ωB97X-D3(BJ) gives gaseous ZnMe(CH2tBu) (name: methyl(neopentyl)zinc) a minimum Zn–C distance between central atom and ligand of 1.945 Å, a maximum Zn–C distance (central atom to ligand) of 1.955 Å and a θ_C-Zn-C of 180 deg.

ωB97X-D3(BJ) gives gaseous Zn(EtCp)2⁺ (doublet, cation of: bis(ethylcyclopentadienyl)zinc) a minimum Zn–C distance between central atom and ligand of 2.045 Å, a maximum Zn–C distance (central atom to ligand) of 3.454 Å and a EtCp-Zn-EtCp angle of 154 degrees.

PBE0-D3(BJ) predicts that gaseous ZnMe(dmp) (dmp: 3-dimethylaminopropyl) has a minimum Zn-C distance from the central atom to a ligand of 1.945 Å, a longest Zn-C bond length, centre to ligand of 1.965 Å, a r(Zn-N) between the central atom and the ligand of 2.345 Å, a q_IAO of the central Zn of 1.21 e and a QTAIM charge on the central Zn of 0.84 e.

ωB97X-D3(BJ) gives gaseous ZnCpMe⁻ (doublet, rearranged, anion of: (cyclopentadienyl)(methyl)zinc) (remark: the ion is at best metastable) a shortest Zn–C distance of 2.017 Å.

ωB97X-D3(BJ) gives gaseous Zn(allyl)Cl⁺ (doublet, cation of: (allyl)chlorozinc) a minimum Zn–C distance between central atom and ligand of 2.077 Å, a maximum Zn–C distance (central atom to ligand) of 3.264 Å, an internuclear separation R(Zn–Cl) of 2.057 Å and a Cl-Zn-allyl angle of 150 degrees.